First-principles data

Calculations on FeSeO [P21/c] (+1.2% biaxial strain in the (100) plane) with PBEsol+DMFT (remark: doubtful: the run may have ended in a false, metastable or unconverged electronic or spin state) yield a theoretical band gap of 0.00 eV.